Calculated properties

r²SCAN+rVV10 predicts that SrF2 (111) (Fm-3m) deposited on SiO2 (001) (P41212) has a shortest distance across of 1.62 Å and an interface dipole of -2.62 eV.

r²SCAN+rVV10 predicts that Ti3AlN (100) (Pm-3m) deposited on BN (0001) (P63/mmc), coincidence cell 2 has a shortest distance across of 2.37 Å and an interface dipole of 0.606 eV.

r²SCAN+rVV10 gives P-3m1 PdTe2(0001) on R3m ZrCl2(0001) a shortest distance across of 3.57 Å and an interface dipole of 0.720 eV.

r²SCAN+rVV10 predicts that Co2MnSn (111) (Fm-3m) deposited on ZnS (111)A (F-43m) has a shortest distance across of 2.12 Å and an interface dipole of 0.216 eV.

r²SCAN+rVV10 predicts that Ag (111) (Fm-3m) deposited on ZnS (110) (F-43m), coincidence cell 3 has a shortest distance across of 2.51 Å and an interface dipole of -0.422 eV.

r²SCAN+rVV10 gives Mo2C (010) (Pbcn) deposited on AlN (10-10) (P63mc) a shortest distance across of 1.96 Å and an interface dipole of 0.770 eV.

r²SCAN+rVV10 gives MoP (0001) (P-6m2) deposited on Al2O3 (0001) (R-3c), coincidence cell 2 a shortest distance across of 2.45 Å and an interface dipole of 0.709 eV.

r²SCAN+rVV10 predicts that I4/mmm MoSi2(110) on Pm-3m ScF3(110), fit 2 has a shortest distance across of 2.20 Å and an interface dipole of -1.99 eV.

r²SCAN+rVV10 gives WN (10-10) (P-6m2) deposited on GaSb (100) (F-43m) a shortest distance across of 2.07 Å and an interface dipole of 0.420 eV.

r²SCAN+rVV10 predicts that C (110) (Fd-3m) deposited on CdCN2 (01-12) (R-3m), coincidence cell 2 has a shortest distance across of 1.48 Å.

r²SCAN+rVV10 gives W2C (111) (Pbcn) deposited on ZrO2 (111) (P21/c) a shortest distance across of 2.05 Å and an interface dipole of 0.696 eV.

r²SCAN+rVV10 gives ThNi2 (10-11) (P6/mmm) deposited on AlN (10-10) (P63mc) a shortest distance across of 2.35 Å and an interface dipole of -0.653 eV.

r²SCAN+rVV10 gives Co2FeAl (110) (Fm-3m) deposited on K2Te (110) (Fm-3m) a shortest distance across of 2.78 Å and an interface dipole of 2.55 eV.

r²SCAN+rVV10 predicts that Pm-3m NdCd(111) on P63mc GaN(10-10), fit 2 has a shortest distance across of 2.32 Å and an interface dipole of -1.77 eV.

r²SCAN+rVV10 predicts that Ta2Ni (110) (I4/mcm) deposited on ZnF2 (101) (P42/mnm) has a shortest distance across of 2.11 Å and an interface dipole of -0.924 eV.

r²SCAN+rVV10 predicts that Fm-3m HfB12(110) on F-43m GaP(110) has a shortest distance across of 1.88 Å and an interface dipole of -0.117 eV.